First-principles data

hexagonal perovskite Ba3ErMn2O9 / r2SCAN meta-GGA (remark: 4f levels left out) / theoretical bandgap 0.0 eV
FeNbO4 in I41md / r²SCAN+U / weak magnetisation μ0M 0 mT
CaIn2SnN4 in I-42m, No. 121, (100) slab / r2SCAN meta-GGA / surface energy γ 1.1 J m⁻²
Sr2SnS4 in Ama2, No. 40 / r2SCAN meta-GGA / D_calc 3.66 g/cc / formation energy with respect to competing phases 16 meV atom⁻¹ / E_coh 4.30 eV per atom [experiment: Sr2SnS4 (orthorhombic): density 3.76 g/cm³ (X-ray density)]
RbCu2S3 in C2/m, No. 12 / r2SCAN meta-GGA / mean atomic volume 26 A^3/atom
Fe5Co6Ge in Immm / r2SCAN meta-GGA / total magnetic moment per atom 2.1 μ_B/atom
orthorhombic arsenic pentoxide / r2SCAN meta-GGA / total magnetic moment per atom 0.0 μ_B/atom
Fe3Al2B2 in Cmmm / r2SCAN meta-GGA / bulk modulus K 173 GPa
Be2(BO3)F in R32 / r2SCAN meta-GGA / bulk modulus K 132 GPa
ZnIn2SnO6 in R3, No. 146 / derived from AFQMC on cohesion (with the RPA's size correction) / correlation energy contribution to cohesion 2.00 eV per atom
K2BeS2 in Ibam, No. 72 / r²SCAN+rVV10 / formation enthalpy -1.4 eV per atom
Y12Ni6Pb in Im-3, (100) surface / r2SCAN meta-GGA / work function 3.1 eV